Calculated properties

HSE06 ΔSCF on r2SCAN geometries gives sodium replacing zinc paired with sodium replacing zinc in sphalerite (zinc sulphide) (charge 0, atom: Na with 4 S at 2.60 to 2.73 Å, part of the defect) (remark: such values missed their lab check, which had only other elements) a Na 1s XPS chemical shift vs. Na on the Zn site (q = -1) of 1.46 eV.

PBEsol ΔSCF on r2SCAN geometries predicts that sodium replacing zinc paired with the lithium interstitial in zinc oxide (charge 0, atom: Na with 4 O at 2.13 to 2.26 Å and 1 Li at 2.41 Å, part of the defect) (remark: such values missed their lab check, which had only other elements) has a Na 1s XPS chemical shift vs. Na on the Zn site (q = -1) of 0.77 eV.